Relaxed structures from a DFT study of Be on B's site next to a vacancy of N in BN (F-43m)

They can include metastable forms and reference structures, such as a clean host or a free molecule. Learned potentials proposed many of the starting structures, and made any amorphous part.

A periodic cell (B127BeN127, charge +2), relaxed in r2SCAN:
255
Lattice="-7.2192 7.2192 7.2192 7.2192 -7.2192 7.2192 7.2192 7.2192 -7.2192" pbc="T T T"
B 7.236 5.424 -5.395
B 5.424 7.236 -5.395
N 4.504 4.505 -4.505
N 8.116 4.504 -4.505
N 6.318 6.318 -4.51
N 4.504 8.116 -4.505
B 3.6 3.6 -3.595
B 7.217 3.612 -3.604
B 5.418 5.418 -3.601
B 3.612 7.217 -3.604
N 4.511 2.705 -2.705
N 8.116 2.708 -2.709
N 2.705 4.511 -2.705
N 6.316 4.513 -2.707
N 4.513 6.316 -2.707
N 2.708 8.117 -2.708
B 3.614 1.806 -1.802
B 7.215 1.806 -1.806
B 10.793 1.843 -1.833
B 1.806 3.614 -1.802
B 5.415 3.611 -1.802
B 9.017 3.616 -1.81
B 3.611 5.415 -1.802
B 7.22 5.417 -1.805
B 1.806 7.215 -1.806
B 5.417 7.22 -1.805
B 3.616 9.017 -1.81
B 1.843 10.793 -1.833
N 4.514 0.904 -0.9
N 2.719 2.719 -0.902
N 6.317 2.708 -0.903
N 9.926 2.707 -0.907
N 0.904 4.514 -0.9
N 4.515 4.515 -0.901
N 8.122 4.512 -0.904
N 2.708 6.317 -0.903
N 6.318 6.318 -0.903
N 4.512 8.122 -0.904
N 2.707 9.926 -0.907
B 3.615 0.005 0.004
B 1.822 1.822 -0.009
B 5.416 1.807 0.001
B 9.023 1.799 -0.006
B 0.004 3.615 0.004
B 3.616 3.616 0.002
B 7.221 3.607 -0.006
B 1.807 5.416 0.001
B 5.416 5.416 -0.005
B 3.607 7.221 -0.006
B 7.218 7.218 -0.003
B 1.799 9.023 -0.006
Be 0.172 0.172 0.172
N 4.514 -0.9 0.904
N 2.71 0.904 0.904
N 6.319 0.903 0.903
N 9.935 0.893 0.893
N 13.474 0.941 0.941
N 0.904 2.71 0.904
N 4.516 2.712 0.907
N 8.127 2.701 0.896
N -0.9 4.514 0.904
N 2.712 4.516 0.907
N 6.32 4.512 0.901
N 0.902 6.319 0.902
N 4.511 6.32 0.901
N 8.12 6.314 0.902
N 2.701 8.127 0.896
N 6.314 8.12 0.902
N 0.893 9.936 0.893
N 0.941 13.474 0.941
B 3.614 -1.802 1.806
B 7.215 -1.806 1.806
B 10.793 -1.832 1.843
B 1.822 -0.009 1.822
B 5.416 0.001 1.807
B 9.023 -0.006 1.8
B -0.009 1.822 1.822
B 3.613 1.809 1.809
B 7.226 1.796 1.796
B 10.835 1.801 1.801
B -1.802 3.614 1.806
B 1.809 3.613 1.809
B 5.418 3.612 1.801
B 9.036 3.598 1.788
B 0.001 5.416 1.807
B 3.612 5.418 1.801
B 7.222 5.41 1.79
B -1.806 7.215 1.806
B 1.796 7.226 1.796
B 5.41 7.222 1.79
B -0.006 9.023 1.799
B 3.598 9.036 1.788
B -1.833 10.793 1.843
B 1.801 10.835 1.801
N 4.511 -2.705 2.705
N 8.116 -2.709 2.708
N 2.719 -0.902 2.719
N 6.317 -0.903 2.708
N 9.925 -0.907 2.707
N 0.904 0.904 2.71
N 4.516 0.907 2.712
N 8.127 0.897 2.701
N -0.902 2.719 2.719
N 2.714 2.714 2.714
N 6.322 2.707 2.707
N 9.931 2.7 2.7
N -2.705 4.512 2.705
N 0.907 4.516 2.712
N 4.521 4.521 2.717
N 8.13 4.503 2.698
N -0.903 6.317 2.708
N 2.707 6.322 2.707
N 6.316 6.316 2.704
N -2.708 8.117 2.708
N 0.896 8.127 2.701
N 4.503 8.13 2.698
N -0.907 9.926 2.707
N 2.7 9.931 2.7
B 3.6 -3.595 3.6
B 7.217 -3.604 3.612
B 1.806 -1.802 3.614
B 5.415 -1.802 3.611
B 9.017 -1.81 3.616
B 0.004 0.004 3.615
B 3.616 0.002 3.616
B 7.221 -0.006 3.607
B -1.802 1.806 3.614
B 1.809 1.809 3.613
B 5.418 1.801 3.612
B 9.036 1.788 3.598
B -3.595 3.6 3.6
B 0.002 3.616 3.616
B 3.614 3.614 3.614
B 7.25 3.571 3.571
B -1.802 5.415 3.611
B 1.801 5.418 3.612
B 5.426 5.426 3.593
B -3.604 7.217 3.612
B -0.006 7.221 3.607
B 3.571 7.25 3.571
B 7.208 7.208 3.595
B -1.81 9.017 3.616
B 1.788 9.036 3.598
N 4.505 -4.505 4.504
N 8.116 -4.505 4.504
N 2.705 -2.705 4.511
N 6.316 -2.707 4.513
N 0.904 -0.9 4.514
N 4.515 -0.901 4.515
N 8.122 -0.904 4.512
N -0.9 0.904 4.514
N 2.712 0.907 4.516
N 6.32 0.901 4.512
N -2.705 2.705 4.512
N 0.907 2.712 4.516
N 4.521 2.717 4.521
N 8.13 2.698 4.503
N -4.505 4.505 4.504
N -0.901 4.515 4.515
N 2.717 4.521 4.521
N 6.325 4.529 4.529
N -2.707 6.316 4.513
N 0.901 6.32 4.512
N 4.529 6.325 4.529
N 8.108 6.311 4.524
N -4.505 8.116 4.504
N -0.904 8.122 4.512
N 2.698 8.13 4.503
N 6.311 8.108 4.524
B 7.43 5.213 5.214
B 5.214 7.431 5.214
B 7.236 -5.395 5.424
B 5.418 -3.601 5.418
B 3.611 -1.802 5.415
B 7.22 -1.805 5.417
B 1.807 0.001 5.416
B 5.416 -0.005 5.416
B 0.001 1.807 5.416
B 3.612 1.801 5.418
B 7.222 1.79 5.41
B -1.802 3.611 5.415
B 1.801 3.612 5.418
B 5.426 3.593 5.426
B -3.601 5.418 5.418
B -0.005 5.416 5.416
B 3.593 5.426 5.426
B -5.395 7.236 5.424
B -1.805 7.22 5.417
B 1.79 7.222 5.41
N 6.318 -4.51 6.318
N 4.513 -2.707 6.316
N 2.708 -0.903 6.317
N 6.318 -0.903 6.318
N 0.903 0.903 6.319
N 4.512 0.901 6.32
N 8.12 0.902 6.314
N -0.903 2.708 6.317
N 2.707 2.707 6.322
N 6.316 2.704 6.316
N -2.707 4.513 6.316
N 0.901 4.512 6.32
N 4.529 4.529 6.325
N 8.108 4.524 6.311
N -4.51 6.318 6.318
N -0.903 6.318 6.318
N 2.704 6.316 6.316
N 0.902 8.12 6.314
N 4.524 8.108 6.311
B 5.424 -5.395 7.236
B 3.612 -3.604 7.217
B 1.806 -1.806 7.215
B 5.417 -1.805 7.22
B 3.607 -0.006 7.221
B 7.218 -0.003 7.218
B -1.806 1.806 7.215
B 1.796 1.796 7.226
B 5.41 1.79 7.222
B -3.604 3.612 7.217
B -0.006 3.607 7.221
B 3.571 3.571 7.25
B 7.208 3.595 7.208
B -5.395 5.424 7.236
B -1.805 5.417 7.22
B 1.79 5.41 7.222
B -0.003 7.218 7.218
B 3.595 7.208 7.208
B 5.214 5.214 7.43
N 4.504 -4.505 8.116
N 2.708 -2.708 8.116
N 4.512 -0.904 8.122
N 2.701 0.896 8.127
N 6.314 0.902 8.12
N -2.709 2.708 8.116
N 0.896 2.701 8.127
N 4.503 2.698 8.13
N -4.505 4.505 8.116
N -0.904 4.512 8.122
N 2.698 4.503 8.13
N 6.311 4.524 8.108
N 0.902 6.314 8.12
N 4.524 6.311 8.108
B 3.616 -1.81 9.017
B 1.799 -0.006 9.023
B -0.006 1.799 9.023
B 3.598 1.788 9.036
B -1.81 3.616 9.017
B 1.788 3.598 9.036
N 2.707 -0.907 9.925
N 0.893 0.893 9.936
N -0.907 2.707 9.926
N 2.7 2.7 9.931
B 1.842 -1.832 10.793
B -1.833 1.842 10.793
B 1.801 1.801 10.835
N 0.941 0.941 13.474

A periodic cell (B127BeN127, charge +2), relaxed in HSE06:
255
Lattice="-7.1926 7.1926 7.1926 7.1926 -7.1926 7.1926 7.1926 7.1926 -7.1926" pbc="T T T"
N 8.087 6.294 -6.294
B 7.188 5.394 -5.395
B 5.389 7.186 -5.388
N 8.091 4.497 -4.494
N 6.292 6.293 -4.495
N 4.494 8.091 -4.491
B 7.189 3.597 -3.595
B 10.773 3.606 -3.586
B 5.394 5.392 -3.597
B 8.976 5.398 -3.599
B 3.602 7.191 -3.594
B 7.187 7.194 -3.598
B 5.394 8.99 -3.592
B 3.594 10.787 -3.591
N 8.091 2.698 -2.695
N 2.699 4.494 -2.698
N 6.293 4.494 -2.698
N 9.886 4.495 -2.696
N 4.496 6.292 -2.696
N 8.09 6.293 -2.7
N 2.698 8.093 -2.693
B 7.188 1.797 -1.798
B 1.818 3.579 -1.806
B 5.394 3.595 -1.8
B 8.976 3.593 -1.794
B 3.605 5.391 -1.801
B 7.188 5.392 -1.8
B 1.835 7.227 -1.772
B 5.396 7.191 -1.798
B 3.602 8.997 -1.793
B 1.798 10.793 -1.798
N 0.893 0.89 -0.891
N 4.495 0.9 -0.901
N 8.087 0.898 -0.898
N 11.681 0.891 -0.892
N 2.705 2.702 -0.891
N 6.292 2.697 -0.899
N 9.88 2.689 -0.891
N 4.496 4.496 -0.899
N 8.09 4.492 -0.898
N 2.704 6.3 -0.892
N 6.294 6.29 -0.902
N 0.906 8.1 -0.891
N 4.497 8.093 -0.899
N 2.697 9.894 -0.898
N 0.899 11.689 -0.899
B 1.795 1.8 -0.005
B 5.389 1.804 -0.006
B 8.975 1.787 0.011
B 12.561 1.761 0.035
B -0.011 3.606 0.016
B 3.602 3.597 -0.001
B 7.187 3.594 0.002
B 10.751 3.567 0.038
B 1.835 5.419 0.035
B 5.396 5.394 -0.001
B 8.986 5.391 -0.002
B 0.028 7.229 0.038
B 3.61 7.201 0.009
B 7.193 7.186 -0.006
B 1.809 9.006 0.011
B 0.001 10.794 0.002
B 1.791 12.591 -0.006
N 4.488 -0.893 0.892
N 8.086 -0.891 0.891
N 11.687 -0.901 0.901
N 2.691 0.905 0.895
N 6.289 0.9 0.899
N 9.883 0.894 0.905
N 13.482 0.898 0.901
N 0.89 2.705 0.891
N 4.494 2.701 0.899
N 8.086 2.692 0.905
N 11.679 2.689 0.908
N -0.9 4.495 0.903
N 2.698 4.499 0.901
N 6.293 4.494 0.899
N 9.889 4.49 0.9
N 0.906 6.301 0.908
N 4.497 6.293 0.901
N -0.895 8.092 0.9
N 2.701 8.097 0.905
N 6.293 8.08 0.888
N 0.903 9.895 0.905
N 4.487 9.895 0.891
N -0.899 11.688 0.899
B 1.782 0.01 1.787
B 5.368 0.035 1.761
B 8.988 -0.006 1.801
B -0.006 1.802 1.8
B 3.585 1.813 1.787
B 7.187 1.799 1.803
B 10.778 1.787 1.814
B -1.802 3.593 1.813
B 1.793 3.601 1.8
B 5.394 3.6 1.798
B 8.982 3.59 1.807
B 0.002 5.398 1.813
B 3.602 5.399 1.805
B 7.193 5.393 1.797
B -1.795 7.19 1.802
B 1.809 7.203 1.814
B 5.397 7.188 1.797
B 0.005 8.999 1.807
B 3.601 8.993 1.801
B -1.797 10.787 1.797
B 1.797 10.794 1.803
N 4.505 -2.693 2.709
N 8.13 -2.635 2.658
N 2.688 -0.891 2.69
N 6.288 -0.91 2.709
N 9.897 -0.891 2.703
N 0.893 0.904 2.693
N 4.487 0.908 2.69
N 8.083 0.89 2.706
N -0.902 2.698 2.698
N 2.691 2.702 2.693
N 6.291 2.697 2.699
N 9.884 2.692 2.703
N -2.698 4.492 2.698
N 0.897 4.497 2.698
N 4.495 4.496 2.698
N 8.091 4.493 2.697
N -0.897 6.293 2.698
N 2.697 6.294 2.702
N 6.295 6.292 2.696
N -2.694 8.087 2.693
N 0.903 8.096 2.703
N 4.487 8.083 2.703
N -0.898 9.889 2.697
N 2.705 9.898 2.706
N -2.696 11.686 2.696
B 5.188 -1.593 3.38
B 9.011 -1.807 3.58
B 3.559 0.037 3.568
B 7.182 0.015 3.607
B 1.789 1.806 3.591
B 5.39 1.812 3.594
B 8.986 1.799 3.602
B -0.001 3.597 3.6
B 3.594 3.601 3.595
B 7.191 3.599 3.597
B -1.797 5.392 3.601
B 1.798 5.394 3.601
B 5.396 5.394 3.596
B -3.59 7.186 3.595
B 0.001 7.194 3.602
B 3.597 7.186 3.598
B 7.196 7.186 3.592
B -1.797 8.989 3.596
B 1.797 8.995 3.602
B 5.402 8.97 3.58
B -3.591 10.784 3.592
N 4.505 -4.485 4.5
N 4.51 -0.915 4.488
N 8.08 -0.91 4.5
N -0.9 0.898 4.495
N 2.696 0.899 4.491
N 6.293 0.902 4.496
N -2.698 2.697 4.497
N 0.899 2.697 4.494
N 4.494 2.698 4.493
N 8.09 2.697 4.498
N -4.496 4.494 4.496
N -0.899 4.494 4.496
N 2.697 4.495 4.495
N 6.294 4.495 4.495
N -2.694 6.29 4.495
N 0.899 6.293 4.497
N 4.496 6.292 4.497
N -4.484 8.08 4.496
N -0.899 8.091 4.496
N 2.695 8.09 4.499
N 6.294 8.089 4.494
N -2.696 9.888 4.494
N 8.13 -4.535 4.558
B 3.578 -1.81 5.384
B 1.794 -0.002 5.391
B 5.405 0.017 5.384
B 0.001 1.796 5.393
B 3.598 1.801 5.391
B 7.195 1.812 5.399
B -1.796 3.595 5.395
B 1.799 3.595 5.393
B 5.396 3.6 5.393
B -3.596 5.394 5.392
B 0 5.392 5.395
B 3.597 5.391 5.394
B 7.193 5.394 5.392
B -1.798 7.191 5.392
B 1.791 7.186 5.399
B 5.397 7.183 5.392
B -3.592 8.989 5.392
B 3.561 8.953 5.42
B 5.188 -3.813 5.6
B 7.409 -1.593 5.6
N 6.288 -4.485 6.284
N 4.51 -2.705 6.278
N 8.08 -2.693 6.284
N 2.706 -0.908 6.285
N 6.301 -0.915 6.278
N 0.903 0.894 6.29
N 4.504 0.889 6.285
N -0.898 2.695 6.292
N 2.701 2.693 6.29
N 6.296 2.698 6.294
N -2.697 4.496 6.293
N 0.9 4.493 6.292
N 4.498 4.494 6.29
N -4.498 6.293 6.292
N -0.901 6.292 6.293
N 2.695 6.291 6.294
N 6.292 6.292 6.293
B 5.405 -1.81 7.21
B 3.6 -0.005 7.189
B -1.796 1.797 7.188
B 1.801 1.794 7.19
B 5.397 1.802 7.191
B -3.596 3.597 7.187
B 0.004 3.592 7.187
B 3.602 3.594 7.186
B -1.796 5.391 7.184
B 1.799 5.391 7.188
B 5.394 5.391 7.192
B -3.606 7.201 7.179
B -0.002 7.191 7.187
B 3.587 7.178 7.202
B 7.191 7.186 7.192
N 0.903 -0.903 8.088
N 4.504 -0.908 8.083
N 2.703 0.893 8.086
N 0.9 2.695 8.089
N 4.499 2.693 8.088
N -4.497 4.499 8.091
N -0.898 4.494 8.089
N 2.708 4.495 8.08
B 3.598 -1.802 8.995
B 1.801 -0.004 8.987
B -0.009 1.781 8.974
B 3.599 1.794 8.988
B -1.791 3.579 8.97
B 1.815 3.605 8.974
B -3.632 5.419 8.954
B 0.016 5.386 8.97
B 3.6 5.391 8.99
N 2.701 -0.903 9.886
N 0.9 0.896 9.889
N -0.962 2.657 9.851
N 2.699 2.695 9.889
Be 0.173 3.423 10.616
B 1.799 -1.8 10.788
B 1.815 1.781 10.798
N 0.9 -0.901 11.686
B 1.799 -0.005 12.585
B 0.016 1.777 12.579

A periodic cell (B127BeN127, charge +1, net moment 1 μB), relaxed in r2SCAN:
255
Lattice="-7.2192 7.2192 7.2192 7.2192 -7.2192 7.2192 7.2192 7.2192 -7.2192" pbc="T T T"
N 8.119 6.316 -6.315
B 7.217 5.414 -5.414
B 5.412 7.216 -5.411
N 8.121 4.513 -4.511
N 6.316 6.317 -4.512
N 4.512 8.122 -4.51
B 7.217 3.609 -3.609
B 10.82 3.615 -3.603
B 5.413 5.412 -3.611
B 9.015 5.416 -3.61
B 3.614 7.218 -3.61
B 7.215 7.22 -3.61
B 3.608 10.827 -3.606
N 8.121 2.708 -2.706
N 2.708 4.51 -2.709
N 6.316 4.51 -2.708
N 9.924 4.512 -2.706
N 4.512 6.315 -2.707
N 2.706 8.121 -2.705
N 6.316 8.121 -2.708
N 4.511 9.925 -2.706
B 7.217 1.804 -1.804
B 1.816 3.59 -1.811
B 5.413 3.608 -1.806
B 9.015 3.608 -1.802
B 3.613 5.41 -1.809
B 7.215 5.413 -1.806
B 1.825 7.238 -1.79
B 5.415 7.217 -1.806
B 3.612 9.026 -1.802
B 1.805 10.83 -1.804
N 0.9 0.893 -0.893
N 4.513 0.901 -0.902
N 8.119 0.903 -0.903
N 11.728 0.9 -0.9
N 2.716 2.709 -0.893
N 6.316 2.706 -0.902
N 9.922 2.703 -0.898
N 4.512 4.511 -0.903
N 8.121 4.51 -0.902
N 2.709 6.319 -0.9
N 6.317 6.313 -0.905
N 0.905 8.125 -0.898
N 4.511 8.121 -0.904
N 2.706 9.928 -0.903
N 0.902 11.731 -0.902
B 1.804 1.804 -0.002
B 5.411 1.807 -0.003
B 9.015 1.798 0.006
B 12.619 1.784 0.019
B -0.007 3.615 0.008
B 3.614 3.608 0
B 7.215 3.608 0.002
B 10.806 3.592 0.022
B 1.825 5.428 0.02
B 5.415 5.413 -0.002
B 9.021 5.412 0
B 0.017 7.241 0.022
B 3.616 7.223 0.004
B 7.218 7.215 -0.004
B 1.81 9.032 0.006
B 5.414 9.021 -0.003
B 0.001 10.832 0.002
B 1.801 12.636 -0.003
B 0 14.433 0
N 4.509 -0.9 0.901
N 8.119 -0.893 0.894
N 11.732 -0.903 0.902
N 2.704 0.904 0.902
N 6.314 0.902 0.904
N 9.923 0.901 0.905
N 13.534 0.903 0.903
N 0.897 2.712 0.897
N 4.512 2.709 0.904
N 8.118 2.703 0.906
N 11.726 2.703 0.907
N -0.904 4.512 0.904
N 2.706 4.513 0.903
N 6.316 4.511 0.902
N 9.926 4.508 0.903
N 0.905 6.32 0.907
N 4.511 6.315 0.902
N -0.9 8.121 0.903
N 2.708 8.124 0.905
N 6.315 8.111 0.893
N 0.905 9.929 0.906
N 4.502 9.928 0.894
N -0.902 11.731 0.902
B 1.796 0.005 1.799
B 5.399 0.019 1.784
B 9.023 -0.003 1.805
B -0.004 1.807 1.805
B 3.603 1.813 1.799
B 7.215 1.804 1.808
B 10.822 1.798 1.814
B -1.808 3.608 1.814
B 1.801 3.612 1.805
B 5.414 3.611 1.805
B 9.018 3.605 1.81
B 0.001 5.416 1.814
B 3.612 5.416 1.808
B 7.219 5.414 1.804
B -1.804 7.218 1.808
B 1.81 7.224 1.814
B 5.414 7.215 1.803
B 0.003 9.029 1.81
B 3.612 9.024 1.805
B -1.805 10.828 1.804
B 1.804 10.832 1.808
N 4.52 -2.706 2.718
N 8.157 -2.65 2.671
N 2.703 -0.899 2.704
N 6.314 -0.911 2.718
N 9.935 -0.893 2.71
N 0.899 0.905 2.704
N 4.507 0.906 2.704
N 8.116 0.896 2.713
N -0.904 2.708 2.708
N 2.703 2.71 2.704
N 6.315 2.707 2.709
N 9.923 2.703 2.711
N -2.708 4.51 2.708
N 0.901 4.513 2.708
N 4.511 4.512 2.707
N 8.121 4.51 2.707
N -0.901 6.317 2.708
N 2.706 6.316 2.71
N 6.317 6.315 2.706
N -2.705 8.119 2.705
N 0.905 8.124 2.71
N 4.502 8.112 2.71
N -0.902 9.926 2.707
N 2.713 9.931 2.713
N -2.706 11.73 2.706
B 5.288 -1.68 3.48
B 9.036 -1.812 3.591
B 3.587 0.022 3.593
B 7.212 0.007 3.616
B -1.805 1.804 3.612
B 1.799 1.81 3.606
B 5.412 1.813 3.609
B 9.02 1.804 3.613
B -0.001 3.609 3.612
B 3.608 3.612 3.609
B 7.218 3.611 3.61
B -1.804 5.413 3.613
B 1.805 5.414 3.612
B 5.416 5.415 3.609
B -3.606 7.215 3.611
B 0.001 7.22 3.613
B 3.61 7.214 3.609
B -1.805 9.022 3.609
B 1.804 9.027 3.613
B 5.42 9.011 3.591
N 4.52 -4.502 4.514
N 0.901 -0.903 4.511
N 4.522 -0.913 4.508
N 8.111 -0.911 4.514
N 2.707 0.902 4.509
N 6.315 0.903 4.513
N 0.902 2.706 4.511
N 4.511 2.707 4.511
N 8.12 2.707 4.514
N -4.512 4.511 4.512
N -0.902 4.51 4.512
N 2.707 4.512 4.512
N 6.317 4.512 4.511
N -2.705 6.313 4.512
N 0.902 6.317 4.513
N 4.512 6.316 4.512
N -4.503 8.111 4.513
N -0.902 8.121 4.512
N 2.707 8.122 4.514
N -2.706 9.924 4.511
N 8.157 -4.549 4.57
B 3.598 -1.812 5.408
B 1.801 -0.001 5.413
B 5.42 0.01 5.408
B 0 1.803 5.414
B 3.61 1.807 5.413
B 7.22 1.813 5.417
B -1.803 3.608 5.415
B 1.806 3.609 5.414
B 5.415 3.612 5.413
B -3.608 5.413 5.414
B 0.001 5.412 5.415
B 3.611 5.413 5.414
B 7.22 5.415 5.413
B -5.413 7.215 5.414
B -1.804 7.217 5.414
B 1.801 7.216 5.417
B 5.418 7.215 5.411
B -3.607 9.021 5.414
B 3.59 9.003 5.429
B 5.29 -3.739 5.539
B 7.347 -1.681 5.539
N 6.314 -4.502 6.309
N 4.522 -2.712 6.307
N 8.111 -2.706 6.309
N 2.713 -0.908 6.312
N 6.32 -0.913 6.307
N 0.904 0.899 6.315
N 4.517 0.896 6.312
N -0.902 2.705 6.316
N 2.709 2.704 6.315
N 6.318 2.707 6.317
N -2.707 4.511 6.317
N 0.904 4.511 6.316
N 4.515 4.511 6.314
N -4.512 6.315 6.317
N -0.903 6.315 6.317
N 2.707 6.317 6.316
N 6.316 6.316 6.316
B 5.42 -1.812 7.23
B 3.611 -0.002 7.218
B 1.804 1.804 7.22
B 5.415 1.807 7.219
B -3.61 3.608 7.215
B 0.002 3.606 7.218
B 3.613 3.61 7.216
B -1.801 5.41 7.216
B 1.807 5.413 7.216
B 5.415 5.413 7.218
B -3.614 7.223 7.212
B 0 7.218 7.215
B 3.605 7.212 7.223
N 0.904 -0.905 8.119
N 4.517 -0.908 8.116
N 2.71 0.899 8.119
N 0.901 2.707 8.122
N 4.514 2.704 8.119
N -4.512 4.514 8.123
N -0.901 4.51 8.121
N 2.716 4.513 8.112
B 3.61 -1.807 9.027
B 1.804 0 9.024
B -0.012 1.799 9.019
B 3.608 1.804 9.024
B -1.799 3.59 9.012
B 1.81 3.621 9.019
B -3.63 5.429 9.003
B 0.018 5.407 9.012
B 3.612 5.413 9.022
N 2.709 -0.905 9.924
N 0.901 0.902 9.927
N -0.96 2.67 9.89
N 2.707 2.707 9.927
B 1.806 -1.806 10.829
B 0.002 -0.002 10.826
B 1.81 1.799 10.841
Be 0.079 3.53 10.75
B 3.61 3.606 10.826
N 0.904 -0.904 11.731
N -0.901 0.901 11.73
B 0.018 1.792 12.627
